wurtzite Al<sub>0.67</sub>Sc<sub>0.33</sub>N(0001) film sandwiched between Hf-terminated HfN(111) electrodes under short-circuit conditions, film thickness 8 cation layers, ordered zigzag chains of the minor cation, B1-HfN constrained to the film's in-plane lattice, abrupt junctions, one domain, polarization towards the junction considered; r2SCAN+rVV10 (remark: not checked against measurements); areal number density of film Sc to electrode Hf contacts: 10.9 per nm²; length of the shortest contact between scandium in the film and hafnium in the electrode: 3.16 Å; average Sc–Hf contact length (Sc in the film, Hf in the electrode): 3.16 Å
SiI<sub>2</sub>CH<sub>3</sub>* → CH<sub>3</sub>* + SiI<sub>2</sub>* on Si-terminated tetragonal WSi<sub>2</sub>(112); optB88-vdW//rev-vdW-DF2 (remark: not checked against measurements; a pose with a barely broken bond is lower); ΔE of reaction with adsorbates at infinite separation: -0.24 eV